At the PBE+D4 level, the (101) facet of theta-Al2Cu (I4/mcm) (9.5 Å thick film) shows a work function of 4.6 eV.